Calculated properties

| Formula | Space group | System | Method | Energy of substitution [eV] |
|---|---|---|---|---|
| ordered Hf0.5Ti0.5SSe | C2/m | substitutional nitrogen impurity at the sulfur site, 1-in-12 replacement | r2SCAN+D3(BJ) | 1.24 |